DFT results

HISS run on potassium orthovanadate (100) (space group I-42m, No. 121), 13.9 Å thin film finished: calculated band gap = 4.95 eV
HSE03 run on Nb2MnPd (110) (space group P4/mmm, No. 123), 4.1 Å thin film finished: calculated band gap = 0.00 eV
HISS run on Ga5NP3As (space group R3m), (11-20) surface, 7.5 Å film finished: calculated band gap = 2.30 eV
HSE run on Ti2PtAl3 (space group P63/mmc, No. 194) finished: calculated band gap = 0.00 eV
HISS run on InGaSTe (space group R3m), sheet, 1 layer finished: calculated band gap = 2.72 eV
HSE run on Nb4Au (space group C2/m) finished: calculated band gap = 0.00 eV
HSE run on Zr3Pt2Ni (space group P21/m, No. 11) finished: calculated band gap = 0.00 eV
PBEsol+DMFT run on RuBC (space group Amm2, No. 38) finished: calculated band gap = 0.00 eV